Task: estimate the DFT (r2SCAN) result for rhombohedral Zn16RhLa2 (space group R3m, rhombohedral).
Answer: Fermi-level DOS projected onto La 5d orbitals (per eV per La atom) 1.11, Fermi-level DOS projected onto La 4f orbitals (per eV per La atom) 0.13, Fermi-level DOS projected onto Rh 4d orbitals (per eV per Rh atom) 0.57 and Fermi-level DOS projected onto Zn 3d orbitals (per eV per Zn atom) 0.010

Task: estimate the DFT (r2SCAN) result for Sr2TaNb4O9 (space group P4/mmm).
Answer: Fermi-level DOS projected onto Sr 4d orbitals (per eV per Sr atom) 0.020, Fermi-level DOS projected onto Ta 5d orbitals (per eV per Ta atom) 0.38, Fermi-level DOS projected onto Nb 4d orbitals (per eV per Nb atom) 0.37 and Fermi-level DOS projected onto O 2p orbitals (per eV per O atom) 0.027

Q: What does DFT (r2SCAN) give for CaYAu4 (space group Amm2)?
A: The Fermi-level DOS projected onto Ca 3d orbitals (per eV per Ca atom) is 0.42, the Fermi-level DOS projected onto Y 4d orbitals (per eV per Y atom) is 0.92 and the Fermi-level DOS projected onto Au 5d orbitals (per eV per Au atom) is 0.059.

Q: What does DFT (r2SCAN) give for monoclinic Sn4Sr3Ba2 (space group P21/c, monoclinic)?
A: The Fermi-level DOS projected onto Ba 5d orbitals (per eV per Ba atom) is 0.65, the Fermi-level DOS projected onto Sr 4d orbitals (per eV per Sr atom) is 0.60, the Fermi-level DOS projected onto Sn 5s orbitals (per eV per Sn atom) is 0.007 and the Fermi-level DOS projected onto Sn 5p orbitals (per eV per Sn atom) is 1.14.